{"compound": "zincblende Si0.5Ge0.5", "system": "oxygen–vacancy complex (O_i–Vac_Ge), ordered alloy", "method": "DFT-r2SCAN", "remark": "the host may rearrange around v_Ge–O_i(-1); v_Ge–O_i(-2) can rearrange into a lower defect; the host may rearrange around v_Ge–O_i(-2); v_Ge–O_i can rearrange into a lower defect", "transition level above valence band (-1/-2) [eV]": 0.64}
{"compound": "tetragonal Ag2BeSiS4", "space_group": "I-4", "system": "sulfur-on-silicon antisite (S_Si)", "method": "r2SCAN with HSE06 band edges", "unpaired electrons (charge +2)": 0.00, "unpaired electrons (charge +1)": 1, "unpaired electrons (charge 0)": 0.00, "unpaired electrons (charge -1)": 1, "unpaired electrons (charge -2)": 0.00, "unpaired electrons (charge -4)": 0.00}
{"compound": "tetragonal CuInTe2", "space_group": "I-42d", "system": "indium-on-copper antisite (In_Cu)", "method": "r2SCAN+rVV10 with HSE06 band edges", "remark": "further charges may be stable", "transition level above valence band (+2/0) [eV]": 0.77, "transition level below conduction band (+2/0) [eV]": 0.25}
{"compound": "tetragonal BeCdSn2As4", "space_group": "I-4", "system": "(101) facet, half a plane of Cd termination above As, from the bulk band edges", "method": "r2SCAN+rVV10", "electron affinity [eV]": 4.4}